Calculated properties

## CoNi7Si8 (space group P-1), (1-11) surface, no spin
GGA-PBEsol results
surface energy: 2.07 J/m2

## tetragonal ThAl$_4$C$_4$ (space group I4/m)
r²SCAN results
bulk modulus: 172 GPa

## orthorhombic ordered ZnSn$_{0.5}$Ge$_{0.5}$N$_2$ (space group Pmn2$_1$), start: r²SCAN
GW (G₀W₀@r²SCAN) results
theoretical band gap: 2.05 eV

## tetragonal Ta$_7$Mo$_5$ (space group P4/mmm)
r²SCAN results
mean surface energy of the equilibrium shape: 2.878 J/m²
share of the equilibrium shape on its main form of face: 49 %
flatness of the equilibrium shape: 1.02
elongation of the equilibrium shape: 1
sphericity of the equilibrium shape: 0.94
formation energy of a 5 nm particle: 0.209 eV per atom

## triclinic CrTi$_2$O$_5$ (space group P$\bar{1}$), face: (0 1 0)
r²SCAN+U results
overpotential of oxygen evolution: 1.58 V
free energy of the step from OH to O: 0.85 eV
free energy of adsorbed OH: -1.04 eV

## ErCu4Be (21-31) surface (space group R3m, No. 160)
r²SCAN results
surface energy: 1.68 J/m2

## ZnAs2 (space group P21/c), (110) surface
r²SCAN+rVV10 results
surface energy: 0.58 J/m2

## Mg4VO5 (space group I4/m)
r²SCAN+rVV10 results
theoretical band gap: 2.07 eV

## monoclinic GeIr$_2$O$_6$ (space group C2/m)
r²SCAN+rVV10 results
theoretical band gap: 0.00 eV

## tetragonal MgAl$_2$Te$_4$ (space group I$\bar{4}$)
r²SCAN results
energy of the cheapest swap of two unlike atoms: 0.46 eV

## chalcopyrite magnesium germanium diphosphide
optB86b-vdW results
magnetic moment: 0.00 μB/atom

## monoclinic Sn$_3$SbSe$_6$ (space group P2$_1$/m)
r²SCAN+rVV10 results
density: 5.83 g/cm³
energy above competing phases: 41 meV/atom
cohesive energy: 3.31 eV/atom
states at Fermi level: 0.26 per eV per atom